First-principles data

At the B3LYP level, chalcopyrite SnZnAs2 in I-42d, No. 122 shows a calculated widest gap near the Fermi level of 1.081 eV and a calculated gap between filled and empty levels of 1.081 eV. In the lab, SnZnAs2 (I-42d) shows a band gap of 0.7 eV.

According to DD-PBE0, a neutral Sn-site vacancy (VSn) in aluminum tin oxide (Al2SnO5) in Cmcm, No. 63 (48 atoms/cell) has a calculated widest gap near the Fermi level of 3.828 eV, a calculated gap between filled and empty levels of 3.828 eV, a net spin moment of the cell of 4 μB and a largest spin moment on one atom of 0.835 μB.

According to PBEsol+D3(BJ), the (10-10) surface of In2S3 in R-3c (7.6 Å film) has an ionization energy of 6.19 eV.

At the r²SCAN level, a (11-20)-oriented surface of aluminum bismuth sulfide (AlBiS2) in R-3m, No. 166 (t_film = 10.5 Å) shows a mean distance to the nearest neighbour of 2.420 Å, a distance between the film's outermost nuclei of 9.213 Å and a shortest distance between two atoms of 2.240 Å.

According to LDA, a neutral Sb-site vacancy (VSb) (site 2 of 3) in Al4AsSb3 in I-42m, No. 121 (32-atom supercell, elemental reference states) (remark: doubtful: it includes the strain energy of another functional's geometry) has a defect formation energy of 3.84 eV.

According to r²SCAN, cesium lead thallium bromide (CsPbTlBr6) in P312, No. 149 has a calculated smallest direct gap of 1.902 eV.

According to PBEsol, a (010)-oriented surface of bismuth manganese selenide (BiMnSe3) in P21/m, No. 11 (t_film = 7.3 Å) has a surface energy of 0.39 J/m2.

At the r²SCAN level, a neutral W-site vacancy (VW) in tantalum tungsten nitride (Ta2WN3) in P-6m2, No. 187 (24-atom supercell, elemental reference states) shows a defect formation energy of -0.48 eV.

According to LDA, GaIn3P3Sb(010) in Amm2, No. 38 (t_film = 20.9 Å) has an ionization energy of 4.75 eV.

According to r²SCAN, the Sc-Pd-Cu-Sn compound ScPdCuSn in F-43m, No. 216 has a lattice constant a of 6.465 Å, a density of 8.203 g/cm³, a mean distance to the nearest neighbour of 2.799 Å and a shortest distance between two atoms of 2.799 Å.

At the r2SCAN+SOC level, a (0001)-oriented surface of Pd-Cu compound Pd3Cu in P63/mmc, No. 194 (t_film = 4.4 Å) shows a surface energy of 1.50 J/m2.

At the PBEsol level, a (001)-oriented surface of Au-Al compound Au4Al in P213, No. 198 (t_film = 3.5 Å) (remark: doubtful) shows a work function of 4.85 eV.

According to PBEsol, a Mn dopant on a Fe site (MnFe) (next to 9 Ni and 3 Pd) in Fe-Co-Pd-Ni compound Fe3CoPd2Ni6 in Pm, No. 6 (1 in every 6 substituted) has a density of states within about 0.4 eV of the Fermi level of 0.792 states/eV per atom, a spin polarisation near the Fermi level of -46.25 %, a net spin moment of the cell of 29.83 μB and a largest spin moment on one atom of 3.332 μB.

At the BEEF-vdW level, a Si dopant on a Ga site (SiGa) in indium gallium arsenide (In5Ga3As8) in R3, No. 146 (1 in every 6 substituted) (remark: doubtful: it includes the strain energy of another functional's geometry) shows a substitution energy of 0.99 eV.

According to PBEsol, In6N2AsPSb2 in Cm, No. 8 has a density of 5.933 g/cm³, a mean distance to the nearest neighbour of 2.419 Å, a lattice constant a of 22.09 Å, a lattice constant b of 4.065 Å, a lattice constant c of 7.003 Å and a β of the conventional cell of 108.3 °.

At the HLE17 level, a (001)-oriented surface of Mn-Au-Ag compound MnAu2Ag6 in C2/m, No. 12 (t_film = 12.1 Å) shows a work function of 4.61 eV.

At the PBEsol level, a Ge dopant on a Pt site (GePt) (next to 11 Pt and 1 Ti) in Ti-Pt compound TiPt8 in I4/mmm, No. 139 (2.5% Ge-doped) shows a density of states within about 0.4 eV of the Fermi level of 0.790 states/eV per atom.

According to r²SCAN, a neutral Te vacancy (5-fold site) in La4Te7 in Cmm2 (33-atom cell, La-rich) has a defect formation energy of 1.01 eV.

At the HSE06 level, Ga substituting for Al in Ag5Al2 in P-1 (1 in 8) shows a substitution energy of 0.15 eV.

According to r²SCAN, Co substituting for Pd in Pd2In3 in P-3m1 (1 in 12) has a substitution energy of 1.73 eV.

At the MACE-MPA-0 (machine-learned potential) level, indium gallium arsenide (In4GaAs5) in I-4m2, No. 119 shows a bulk modulus of 54 GPa.

At the PBEsol level, a (100)-oriented surface of rubidium lithium selenide (RbLiSe) in P4/nmm, No. 129 (t_film = 6.8 Å) shows an ionization energy of 4.03 eV.

At the vdW-DF3-opt2 level, an ultrathin sheet of ZrSSe in P2/m, No. 10 (3L) shows an electron affinity of 5.57 eV.

According to optPBE-vdW, strontium zinc germanide (SrZnGe) in P-6m2, No. 187 has a volume of 25.4 Å³/atom.